crystal  symmetry  method  volume [Å^3/atom]
tetragonal Sn$_4$NiPd  P4/mmm  DFT (r2SCAN)  21.4